amorphous InGaZnO_x (In/Ga/Zn molar ratio 2/3/1), O atom (bonded to 4 Ga; 2.62 Å from the defect) at an O vacancy holding two H (charge +2; as one H on metal and a hydroxyl; the missing O was bonded to 1 In, 2 Ga and 1 Zn; nearest metals Ga at 1.8 Å, Ga at 2.3 Å, In at 2.4 Å, Zn at 2.8 Å and Ga at 3.4 Å); r2SCAN meta-GGA (remark: not checked against measurements; a learned potential made the glass; without the cell's charged background, about 0.2 eV higher per unit of positive charge; with the core hole its sign may differ); initial-state contribution to the O 1s binding energy shift from the average over O atoms in the defect-free film 0.39 eV; initial-state oxygen 1s core-electron binding energy minus that of the same atom without the defect 0.23 eV
amorphous In-Zn-O with In:Zn = 1:2, O atom (bonded to 3 In and 1 Zn; 2.76 Å from the defect) at interstitial H (charge +1; as a hydroxyl; nearest metals Zn at 2.2 Å, Zn at 2.5 Å, In at 2.6 Å, In at 2.6 Å and In at 2.8 Å); r2SCAN meta-GGA (remark: not checked against measurements; a learned potential made the glass; without the cell's charged background, about 0.2 eV higher per unit of positive charge; with the core hole its sign may differ); initial-state contribution to the O 1s binding energy shift from the average over O atoms in the defect-free film -0.08 eV; initial-state oxygen 1s core-electron binding energy minus that of the same atom without the defect 0.10 eV
amorphous In-Ga oxide (In:Ga = 1:5), O atom (bonded to 3 Ga; 2.74 Å from the defect) at an O vacancy holding one H (charge -1; as H on metal; the missing O was bonded to 1 In and 2 Ga; nearest metals Ga at 1.6 Å, Ga at 2.0 Å, In at 2.2 Å, Ga at 3.3 Å and Ga at 3.3 Å); r2SCAN meta-GGA (remark: not checked against measurements; a learned potential made the glass; metals trap two of the electrons, and in HSE06 such forms are almost never as stable as charge +1; without the cell's charged background, about 0.2 eV higher per unit of positive charge; with the core hole its sign may differ); initial-state contribution to the O 1s binding energy shift from the average over O atoms in the defect-free film -0.17 eV; initial-state oxygen 1s core-electron binding energy minus that of the same atom without the defect 0.00 eV
amorphous In-Ga oxide (In:Ga = 1:2), O atom (bonded to 1 In and 2 Ga; 3.65 Å from the defect) at an O vacancy (charge +2; the missing O was bonded to 2 In and 1 Ga; nearest metals Ga at 2.0 Å, In at 2.1 Å, In at 2.5 Å, In at 3.0 Å and In at 3.2 Å); r2SCAN meta-GGA (remark: not checked against measurements; a learned potential made the glass; without the cell's charged background, about 0.2 eV higher per unit of positive charge; with the core hole its sign may differ); initial-state contribution to the O 1s binding energy shift from the average over O atoms in the defect-free film -0.13 eV; initial-state oxygen 1s core-electron binding energy minus that of the same atom without the defect 0.12 eV
amorphous Ga-Zn-O with Ga:Zn = 2:1, O atom (bonded to 3 Ga; 3.87 Å from the defect) at interstitial H (charge -1; as a hydroxyl; nearest metals Zn at 2.3 Å, Ga at 2.4 Å, Ga at 2.5 Å, Zn at 2.6 Å and Ga at 3.3 Å); r2SCAN meta-GGA (remark: not checked against measurements; a learned potential made the glass; it may ionize in a larger cell; metals trap two of the electrons; without the cell's charged background, about 0.2 eV higher per unit of positive charge; with the core hole its sign may differ); initial-state contribution to the O 1s binding energy shift from the average over O atoms in the defect-free film 0.54 eV; initial-state oxygen 1s core-electron binding energy minus that of the same atom without the defect 0.00 eV
a-InGaZnO4 (low density, 4.75 g/cc), O atom (bonded to 3 In and 1 Zn; 3.23 Å from the defect) at an O vacancy (charge +2; the missing O was bonded to 2 In and 1 Ga; nearest metals Ga at 2.1 Å, In at 2.3 Å, In at 3.2 Å, In at 3.2 Å and Zn at 4.0 Å); r2SCAN meta-GGA (remark: not checked against measurements; a learned potential made the glass; includes a lasting rearrangement of the glass; without the cell's charged background, about 0.2 eV higher per unit of positive charge; with the core hole its sign may differ); initial-state contribution to the O 1s binding energy shift from the average over O atoms in the defect-free film -0.33 eV; initial-state oxygen 1s core-electron binding energy minus that of the same atom without the defect 0.04 eV
amorphous InGaZnO_x (In/Ga/Zn molar ratio 2/1/3), O atom (bonded to 1 In and 2 Ga; 3.04 Å from the defect) at interstitial H (charge -1; as a hydroxyl; nearest metals Zn at 2.3 Å, In at 2.5 Å, Zn at 2.6 Å, In at 2.8 Å and In at 2.8 Å); r2SCAN meta-GGA (remark: not checked against measurements; a learned potential made the glass; it may ionize in a larger cell; metals trap two of the electrons, and in HSE06 such forms are almost never as stable as charge +1; without the cell's charged background, about 0.2 eV higher per unit of positive charge; with the core hole its sign may differ); initial-state contribution to the O 1s binding energy shift from the average over O atoms in the defect-free film 0.02 eV; initial-state oxygen 1s core-electron binding energy minus that of the same atom without the defect -0.01 eV
amorphous Ga2O3, O atom (neighbours Ga at 1.87 Å (which has 4 O), Ga at 1.94 Å (6 O), Ga at 1.94 Å (3 O); 2.71 Å from the defect) at interstitial H (charge -1; as H on metal; nearest metals Ga at 1.5 Å, Ga at 2.6 Å, Ga at 3.4 Å, Ga at 3.4 Å and Ga at 3.5 Å); r2SCAN meta-GGA (remark: not checked against measurements; a learned potential made the glass; usually not the lowest form at this charge; without the cell's charged background, about 0.2 eV higher per unit of positive charge; with the core hole its sign may differ); initial-state contribution to the O 1s binding energy shift from the average over O atoms in the defect-free film 0.01 eV; initial-state oxygen 1s core-electron binding energy minus that of the same atom without the defect -0.54 eV